Simulation summary

- W (Pm-3n, no. 223), manganese interstitial migration: r²SCAN net Bader charge of the Mn atom in the transition state -0.44 e, Mn magnetic moment at the saddle point 0 μB, saddle-point relaxation volume 15.4 Å³, minimum Mn-W distance at the transition state 2.06 Å
- RuAl (Pm-3m, no. 221), substitutional manganese impurity at the aluminum site (Mn_{Al}), isostructural with CsCl, 108 atomic sites per supercell: r²SCAN (remark: the lone Mn would take another site where the host is poor in Ru) Mn Bader charge 0.71 e, nearest Mn–Ru separation 2.58 Å, distance of the manganese atom from its nominal lattice position 0.00 Å, CN(Mn) 8, relaxation volume ΔV_rel -0.2 Å³, isotropic elastic dipole P_iso -0.3 eV